Simulation summary

formula & symmetry & method & result \\
\hline
C3H3O3N2Br & P21/m & r²SCAN+rVV10 & number of 2p electrons per carbon atom in filled states 2.5; occupied C 2p band centre relative to the VBM -5.68 eV; number of 1s electrons per hydrogen atom in filled states 0.7; occupied H 1s band centre relative to the VBM -5.22 eV; number of 2p electrons per oxygen atom in filled states 4.2; occupied O 2p band centre relative to the VBM -4.74 eV \\
Sn2NiZr6 & P-62m & r2SCAN & number of 4d electrons per zirconium atom in filled states 3.1; band center ε_4d − E_F of occupied Zr states -1.48 eV; number of 3d electrons per nickel atom in filled states 8.7; band center ε_3d − E_F of occupied Ni states -2.59 eV; number of 5s electrons per tin atom in filled states 1.3; band center ε_5s − E_F of occupied Sn states -7.80 eV \\
ZnRhLa & Pnma & r2SCAN & number of 3d electrons per zinc atom in filled states 10; band center ε_3d − E_F of occupied Zn states -7.16 eV \\
Al3In2RhLa3 & P-62m & r2SCAN & number of 5s electrons per indium atom in filled states 1.1; band center ε_5s − E_F of occupied In states -5.47 eV; number of 5p electrons per indium atom in filled states 2.1; band center ε_5p − E_F of occupied In states -1.69 eV; number of 3p electrons per aluminum atom in filled states 2.1; band center ε_3p − E_F of occupied Al states -2.63 eV \\
Ga4IrNiSc2 & Amm2 & r2SCAN & number of 3d electrons per scandium atom in filled states 1.8; band center ε_3d − E_F of occupied Sc states -2.10 eV; number of 3d electrons per nickel atom in filled states 8.9; band center ε_3d − E_F of occupied Ni states -1.96 eV; number of 5d electrons per iridium atom in filled states 8.1; band center ε_5d − E_F of occupied Ir states -2.94 eV \\
Cr(NH3)2HP2O7·3H2O & P-1 & r²SCAN+U+rVV10 & number of 2p electrons per nitrogen atom in filled states 4.3; occupied N 2p band centre relative to the VBM -4.94 eV; number of 1s electrons per hydrogen atom in filled states 0.4; occupied H 1s band centre relative to the VBM -6.71 eV; number of 3d electrons per chromium atom in filled states 4.1; occupied Cr 3d band centre relative to the VBM -1.58 eV \\
InTe & P-6m2 & r²SCAN+rVV10 & number of 5s electrons per indium atom in filled states 1.2; occupied In 5s band centre relative to the VBM -5.99 eV; number of 5p electrons per indium atom in filled states 1.8; number of 5s electrons per tellurium atom in filled states 1.7; occupied Te 5s band centre relative to the VBM -11.33 eV; number of 5p electrons per tellurium atom in filled states 4.3 \\
Cu4Au4Sn & I4/m & r2SCAN & number of 3d electrons per copper atom in filled states 9.8; band center ε_3d − E_F of occupied Cu states -2.74 eV; number of 5d electrons per gold atom in filled states 9.7; band center ε_5d − E_F of occupied Au states -4.89 eV; number of 5s electrons per tin atom in filled states 1.7; band center ε_5s − E_F of occupied Sn states -7.24 eV \\
C18H6Br2Cl6N & P-1 & r²SCAN+rVV10 & number of 2p electrons per carbon atom in filled states 2.6; occupied C 2p band centre relative to the VBM -5.66 eV; number of 1s electrons per hydrogen atom in filled states 0.7; occupied H 1s band centre relative to the VBM -6.52 eV; number of 2p electrons per nitrogen atom in filled states 3.5; occupied N 2p band centre relative to the VBM -4.08 eV \\
Zr2Ru & P4/mmm & r2SCAN & number of 4d electrons per zirconium atom in filled states 3.0; band center ε_4d − E_F of occupied Zr states -1.93 eV; number of 4d electrons per ruthenium atom in filled states 7.4; band center ε_4d − E_F of occupied Ru states -2.64 eV \\
ZnSrSbH & P4/nmm & r2SCAN & number of 3d electrons per zinc atom in filled states 10; band center ε_3d − E_F of occupied Zn states -7.63 eV; number of 5s electrons per antimony atom in filled states 1.8; band center ε_5s − E_F of occupied Sb states -9.32 eV; number of 5p electrons per antimony atom in filled states 4.7; band center ε_5p − E_F of occupied Sb states -2.51 eV \\
MoEuF6 & R-3 & r²SCAN+U & number of 5d electrons per europium atom in filled states 0.8; band center ε_5d − E_F of occupied Eu states -5.15 eV; number of 4f electrons per europium atom in filled states 6.3; band center ε_4f − E_F of occupied Eu states -1.10 eV; number of 4d electrons per molybdenum atom in filled states 3.7; band center ε_4d − E_F of occupied Mo states -2.96 eV \\